Simulation summary

c-BN, C substitutional on N next to a Mg substitutional on B, charge +1, spin 1/2, about C1 symmetry, nucleus: N with 4 B at 1.55 to 1.58 Å, 2.39 Å from the atom with the most spin
functional: PBEsol on HSE06 geometries
remark: probably depends on the cell's size
¹⁴N Fermi contact hyperfine constant: 2.47 MHz
¹⁴N dipolar HFCC A<sub>dip</sub> (A∥ = A<sub>iso</sub> + 2A_dip): 2.67 MHz
¹⁴N NQCC: 0.30 MHz
Voronoi spin population of the atom: 0.043 electrons

wurtzite AlN (P6<sub>3</sub>mc), Sc substitutional on Al next to a N self-interstitial, charge 0, spin 1/2, about Cs symmetry, nucleus: N with 1 N at 1.34 Å, 2 Al at 1.81 to 2.03 Å and 1 Sc at 2.08 Å, part of the defect and with the most spin, mean of 2 alike
functional: PBEsol on HSE06 geometries
¹⁴N Fermi contact hyperfine constant: 11.5 MHz
¹⁴N dipolar HFCC A<sub>dip</sub> (A∥ = A<sub>iso</sub> + 2A_dip): 19.8 MHz
¹⁴N NQCC: -3.74 MHz
Voronoi spin population of the atom: 0.375 electrons

wurtzite GaN, Fe substitutional on Ga next to a Mg substitutional on Ga, charge 0, spin 2, about Cs symmetry, nucleus: N with 1 Fe at 1.93 Å and 3 Ga at 1.96 to 1.98 Å, 1.93 Å from the atom with the most spin
functional: HSE06 hybrid DFT
¹⁴N Fermi contact hyperfine constant: 6.24 MHz
¹⁴N dipolar HFCC A<sub>dip</sub> (A∥ = A<sub>iso</sub> + 2A_dip): 1.41 MHz
Voronoi spin population of the atom: 0.143 electrons
s-orbital spin population in the atom's PAW sphere: 0.009 electrons
N<sub>p</sub>↑ − N<sub>p</sub>↓ in the atom's PAW sphere: 0.085 electrons